compound	space group	system	method	result
In2GaTe2S	P4mm	external pressure of 3 GPa	TM	reflectance R at λ = 589 nm 39.09 %; refractive index at 589 nm 2.942; extinction coefficient at 589 nm 1.944; refractive index at 193 nm 1.001; extinction coefficient at 193 nm 2.196
ReNiSn	P-43m	-	r2SCAN	reflectance R at λ = 589 nm 56.37 %; refractive index at 589 nm 4.237; extinction coefficient at 589 nm 3.379; extinction coefficient at 193 nm 2.485
Sc2CuInO5	P3m1	-	r²SCAN+rVV10	reflectance R at λ = 589 nm 13.15 %; refractive index at 589 nm 2.087; extinction coefficient at 589 nm 0.289; refractive index at 193 nm 2.401; extinction coefficient at 193 nm 1.105
BaZn2As2	P-3m1	+2% biaxial (0001) strain at constant perpendicular cell length	PBEsol	reflectance R at λ = 589 nm 41.24 %; refractive index at 589 nm 3.774; extinction coefficient at 589 nm 1.703; refractive index at 193 nm 0.950; extinction coefficient at 193 nm 2.146
Co4NiCu	P3m1	-	PBEsol	reflectance R at λ = 589 nm 69.82 %; refractive index at 589 nm 2.894; extinction coefficient at 589 nm 4.815; refractive index at 193 nm 1.310; extinction coefficient at 193 nm 2.150
YCoIn5	P4/mmm	-	TM	reflectance R at λ = 589 nm 65.64 %; refractive index at 589 nm 3.734; extinction coefficient at 589 nm 4.590; refractive index at 193 nm 0.685; extinction coefficient at 193 nm 2.248
Hf6PtAl2	P-62m	+0.8% uniaxial strain along [1-100]	MVS	reflectance R at λ = 589 nm 48.07 %; refractive index at 589 nm 3.568; extinction coefficient at 589 nm 2.572; refractive index at 193 nm 1.653; extinction coefficient at 193 nm 1.940
CoIn4Cu5	P3m1	on the lattice of CoAg4Cu5	PBEsol	reflectance R at λ = 589 nm 78.30 %; refractive index at 589 nm 1.770; extinction coefficient at 589 nm 4.994; refractive index at 193 nm 0.707; extinction coefficient at 193 nm 2.089